Task: estimate the PET-OMat-S (machine-learned potential) result for Cu2HgSiS4 [Pc].
Answer: formation energy -0.4 eV per atom

Task: estimate the PET-OMAD-S (machine-learned potential) result for TiIr2Zn [P4/mmm].
Answer: formation energy -0.6 eV per atom

Q: What does r²SCAN give for BaSrCa2O4 [P4/mmm]?
A: The formation energy is -2.9 eV per atom.

Task: estimate the r2SCAN+rVV10 result for Ti2SSe2Te [P3m1].
Answer: formation energy -1.3 eV per atom

Q: What does mBEEF give for OsSe2 [Pa-3] (remark: doubtful: it includes the strain energy of another functional's geometry)?
A: The formation energy is -0.1 eV per atom.
Experiment gives OsSe2 (Pa-3) a formation enthalpy of -28.7 kcal/mol, or -0.415 eV/atom (298 K).

Q: What does HSE06 give for Y2ZnFe3 [R-3m] (remark: doubtful)?
A: The formation energy is 0.0 eV per atom.

Q: What does r²SCAN give for ordered GeS0.5Se1.5 [P-3m1] (remark: doubtful: it includes the strain energy of another functional's geometry)?
A: The formation energy is -0.2 eV per atom.

Q: What does HSE06 give for SnGe2 [Imm2]?
A: The formation energy is 0.0 eV per atom.

Q: What does r²SCAN give for LiCaSb [P4/nmm]?
A: The formation energy is -1.1 eV per atom.

Q: What does RPA@r2SCAN give for Zr2TiVN4 [P3m1]?
A: The formation energy is -1.5 eV per atom.

Task: estimate the r²SCAN result for NbAs2 [P6422].
Answer: formation energy -0.3 eV per atom

Task: estimate the HSE06 result for Sc4Mo4Sn3Ge [I4mm].
Answer: formation energy -0.3 eV per atom

Q: What does LDA give for Rb2ZrCl6 [R-3]?
A: The formation energy is -2.2 eV per atom.

Task: estimate the PBEsol result for Cu2ZnSnSe3Te [Cm].
Answer: formation energy -0.3 eV per atom

Task: estimate the r2SCAN+rVV10 result for ordered Al0.5In0.5S [R-3m] (remark: doubtful: it includes the strain energy of another functional's geometry).
Answer: formation energy -0.9 eV per atom

Q: What does r²SCAN give for Ba2Ca2BiTe2Br [I4/mmm]?
A: The formation energy is -1.8 eV per atom.

Q: What does PET-OMat-S (machine-learned potential) give for Pb3Si11 [I-4m2]?
A: The formation energy is 0.3 eV per atom.

Q: What does LDA give for TaNb3C2As2 [P3m1] (remark: doubtful: it includes the strain energy of another functional's geometry)?
A: The formation energy is -0.7 eV per atom.

Q: What does PBEsol+D3 give for MgAlB4 [Immm]?
A: The formation energy is -0.2 eV per atom.

Q: What does PBEsol give for Sc2GeSe4 [Fd-3m]?
A: The formation energy is -1.2 eV per atom.

Q: What does HSE06 give for Ag2SnTe3 [Imm2] (remark: doubtful: it includes the strain energy of another functional's geometry)?
A: The formation energy is -0.2 eV per atom.

Task: estimate the RPA@r2SCAN result for TiRhAs [F-43m].
Answer: formation energy -0.9 eV per atom

Q: What does MACE-MPA-0 (machine-learned potential) give for Ta2Ru2CN3 [Pmm2]?
A: The formation energy is -0.3 eV per atom.

Q: What does optB88-vdW give for Sn4S6TeSe [P1] (remark: doubtful: it includes the strain energy of another functional's geometry)?
A: The formation energy is -0.4 eV per atom.